Simulation summary

β-MoGe2 (I4/mmm); MS2; density of electronic states g(E) within roughly 0.4 eV on either side of the Fermi level: 0.212 states/eV per atom
YbPt2As2 (Fmmm); HSE06; density of electronic states g(E) within roughly 0.4 eV on either side of the Fermi level: 0.373 states/eV per atom
HfNbPt2Si2 (Pmn21); r²SCAN; density of electronic states g(E) within roughly 0.4 eV on either side of the Fermi level: 0.433 states/eV per atom
SnTeSe (P-3m1), m/n superlattice, m = 4, n = 4; rev-vdW-DF2; density of electronic states g(E) within roughly 0.4 eV on either side of the Fermi level: 0.520 states/eV per atom